{"formula": "4H-silicon carbide", "case": "B-As pair (B_C–As_Si), 4H polytype, charge +1, spin 1/2, on the quasi-cubic site of C and the quasi-cubic site of Si, about C1 symmetry, nucleus: Si with 3 C at 1.87 to 1.90 Å and 1 B at 2.00 Å, 2.0 Å from the atom with the most spin", "xc": "DD-PBE0 on HSE06 geometries", "remark": "probably depends on the cell's size; the isotropic part lacks core polarization", "isotropic part of the ²⁹Si hyperfine tensor [MHz]": -1.60, "b(²⁹Si) (A∥ = a + 2b) [MHz]": -13.9}
{"formula": "Al(acac)(CH₃)* → Al(CH₃)* + acac* on Rh(100)", "case": "acac: acetylacetonate", "xc": "rev-vdW-DF2", "remark": "this method puts whole depositions too far uphill", "Δ_rE for separately adsorbed species [eV]": 0.59}
{"formula": "β-Si₃N₄(0001) surface with 6.0 NH₂/nm² and 6.0 NH/nm²", "case": "reaction N-H* + SnMe(NMe2)3 → N-SnMe(NMe2)2* + HNMe2 (first ligand exchange), A_cell = 1.50 nm²", "xc": "r²SCAN+rVV10", "ZPE contribution to E_a (from the adsorbed state) [eV]": -0.09, "ΔZPE‡ relative to the separated reactants [eV]": -0.06, "zero-point vibrational energy (ZPVE) correction to the adsorption energy prior to reaction [eV]": 0.02, "zero-point energy correction to the reaction energy (separated reactants to separated products) [eV]": 0.00}
{"formula": "otherwise adsorbate-free InAs(110) surface", "case": "reaction SiH3* → SiH2* + H* (decomposition of an adsorbed fragment; the group's H moves to a surface In atom that is two bonds from its site, and its Si atom bonds to a surface As atom that is bonded to its site) at two bonded surface atoms (In-SiH3 and As-H), in-plane supercell area 1.57 nm²", "xc": "rev-vdW-DF2//r²SCAN+rVV10", "remark": "r2SCAN+rVV10 missed its lab check on barriers", "activation energy [eV]": 1.49, "barrier for the reverse reaction [eV]": 0.55}
{"formula": "cubic C (carbon)", "sg": "Fd3̄m, #227", "case": "substitutional Tc atom (Tc_C), M_tot = 2 μ_B at q = +1, M_tot = 1 μ_B at q = 0", "xc": "DD-r²SCAN", "remark": "such values missed their lab check", "E_rel (q = +1, from the q = 0 geometry) [eV]": 0.04, "mean number of phonons emitted (Huang–Rhys factor) on relaxing in charge state +1 from the charge 0 geometry": 0.41, "effective phonon frequency ħΩ for charge state +1 in the +1/0 configuration coordinate diagram [meV]": 97, "E_rel (q = 0, from the q = +1 geometry) [eV]": 0.04, "mean number of phonons emitted (Huang–Rhys factor) on relaxing in charge state 0 from the charge +1 geometry": 0.41, "effective phonon frequency ħΩ for charge state 0 in the +1/0 configuration coordinate diagram [meV]": 98}
{"formula": "amorphous In-Ga-Zn-O (In:Ga:Zn = 1:3:6)", "case": "Zn atom (neighbours O at 1.93, 2.01 and 2.09 Å; H at 1.63 Å; nearest metal In at 3.14 Å; 1.63 Å from the defect) at an O vacancy holding one H (charge -1; as H on metal; the missing O was bonded to 4 Zn; nearest metals Zn at 1.6 Å, Zn at 1.8 Å, Zn at 1.8 Å, Zn at 2.3 Å and Zn at 3.1 Å)", "xc": "LAK on r²SCAN geometries", "remark": "such values missed their lab check; a learned potential made the glass; metals trap two of the electrons, and in HSE06 such forms are almost never as stable as charge +1", "⁶⁷Zn quadrupole coupling constant (C_Q) [MHz]": -13.2, "electric field gradient asymmetry parameter": 0.39}
{"formula": "additional germanium atom in the amorphous Ta₄N₅ matrix", "case": "relaxed from the largest voids, site-averaged", "xc": "RPBE on r²SCAN geometries", "remark": "the same calculation in r2SCAN missed its lab check; a learned potential made the glass; other atoms move most in some hops; some hops end in hardly any well; single hops understate the barrier to diffusion", "activation energy of the lowest-barrier elementary jump [eV]": 2.06}
{"formula": "CO adsorbed on Mo(110) precovered with 6.2 I per nm²", "case": "1.12 nm² cell", "xc": "rev-vdW-DF2", "nearest-neighbour C_ads–Mo_surf distance [angstrom]": 2.01, "d(C–O) in the adsorbate [angstrom]": 1.18}
{"formula": "Ta segregant at the coincidence interface between Ir(111) and β-Si₃N₄(0001)", "case": "areal solute density 1/1.60 nm⁻², commensurate 25:3 surface cells, θ = 30°, ε(Si₃N₄) = 3.2%, 3.2%", "xc": "RPBE", "remark": "not checked against measurements; an idealized interface, with no sites tried inside the Si3N4", "min E_seg vs. substitutional solute in bulk Ir (E_seg < 0: segregation favored) [eV]": -0.75}
{"formula": "hexagonal Ta₂AlC", "sg": "P6₃/mmc, #194", "case": "vacancy-mediated migration of Ni, substituting for Al, as a complex with a vacant Al site", "xc": "PBEsol on r²SCAN geometries", "remark": "not checked against measurements", "solute–vacancy binding enthalpy at 0 K (positive when the pair is bound) [eV]": -0.12}
{"formula": "transition state of the gas-phase reaction Ru(C2H5)Cp(CO)2 + Si(OH)2(OSiH3)2 → Ru(OSi(OH)(OSiH3)2)Cp(CO)2 + C2H6", "case": "singlet path, step 1 of 2; second reactant: a molecular model of a geminal silanol; surface modeled: silica", "xc": "ωB97X-D3(BJ)", "r_H–C (bond formed during the reaction) [angstrom]": 1.27, "Mayer bond order for the hydrogen–carbon bond established in the course of the reaction": 0.50}
{"formula": "the reaction Ta(CH3O)2(NH2)* → Ta(CH3O)(NH2)* + CH3O* on N-terminated ε-TaN(10-11)", "xc": "rev-vdW-DF2", "Ta-O separation at the saddle point for the dissociating bond [angstrom]": 3.10, "modulus of the imaginary harmonic frequency of the transition structure on a rigid slab [cm^-1]": 95, "net Bader charge of the adsorbate at the transition state [e]": 0.11, "zero-point energy correction to the forward activation energy [eV]": -0.04}
{"formula": "the gas-phase protolysis ZrCl4 + CH3CH2OH → Zr(CH3CH2O)Cl3 + HCl", "xc": "transition-state theory with Eckart tunneling on r²SCAN-D4//ωB97X-D3(BJ)", "remark": "the same calculation in ωB97M-V missed its lab check on rates", "log10 rate constant (cm3 molecule-1 s-1, 100 °C, high-P limit)": -12.8, "log10 rate constant (cm3 molecule-1 s-1, 200 °C, high-P limit)": -13.1, "log10 rate constant (cm3 molecule-1 s-1, 300 °C, high-P limit)": -13.3, "log10 rate constant (cm3 molecule-1 s-1, 400 °C, high-P limit)": -13.3}
{"formula": "perovskite BaTiO₃ supercell of 8 formula units with 1 Ti replaced by Ga and 1 H added interstitially", "case": "lowest-energy config. found, stress = 0, SG P1, pseudocubic a ≤ b ≤ c", "xc": "r²SCAN+rVV10", "remark": "not checked against measurements; includes local shifts around the defects", "mean Ti polar displacement along the a axis [angstrom]": 0.008, "mean Ti polar displacement along the b axis [angstrom]": 0.108, "average polar shift of Ti in the c direction [angstrom]": 0.136}
{"formula": "gaseous Cr(C17H23)2 (C17H23 has SMILES CC(C)(C)c1c[c-](C(C)(C)C)c2ccccc12)", "case": "from the crystal with space group P21/c, 4 formula units per primitive cell", "xc": "rev-vdW-DF2", "dipole moment magnitude [D]": 0.14, "average Cr-C bond distance [angstrom]": 2.196}
{"formula": "zinc-blende Si₀.₅Ge₀.₅", "case": "Mn incorporated on the Si sublattice (Mn_Si), an ordered alloy, charge +1, spin 1, about Td symmetry, nucleus: Si with 4 Ge at 2.40 Å, 6.79 Å from the atom with the most spin, mean of 12 alike", "xc": "PBEsol on HSE06 geometries", "remark": "may be spin-contaminated; the isotropic part lacks core polarization", "isotropic part of the ²⁹Si hyperfine tensor [MHz]": -0.01, "b(²⁹Si) (A∥ = a + 2b) [MHz]": 0.20}